First-principles data

With rev-vdW-DF2, we obtain for CH3F surface species on an Al3Ta(110) slab with aluminum termination a minimum adsorbate–surface F–Al distance of 2.27 Å, a r_max(C–H), adsorbate-internal bonds of 1.10 Å and a C–F bond distance in the adsorbate of 1.44 Å. Calculations on XeF2(ads) on bare α-phase Al2O3(0001) (not dissociated, surface concentration 0.73E14 cm-2) with r2SCAN+rVV10 (remark: at best metastable, as a reacted form is lower in r2SCAN+rVV10) yield a shortest F-Al bond length between adsorbate and surface of 1.79 Å and a largest-magnitude change in Xe-F bond length on adsorption (signed) of 0.251 Å. With rev-vdW-DF2, we obtain for F2 adsorbed on bare RuAl(110) (coverage 1.00 per nm², reacted: split into 2 × F (on Al and Ru), 1 F-F bond opened) a shortest F-Al bond length between adsorbate and surface of 1.77 Å. With r2SCAN+rVV10, we obtain for an adsorbed F atom on AlN(10-10) with every outermost Al capped by one OH and every outermost N by one H (adsorbate surface density 1.08 × 10¹⁸ m⁻²) (remark: the surface is metastable, as it has a lower form; a bond of the surface opens) a shortest F-Al bond length between adsorbate and surface of 1.75 Å and a shortest donor-H-to-acceptor distance in O-H···F hydrogen bonds from the surface of 2.06 Å.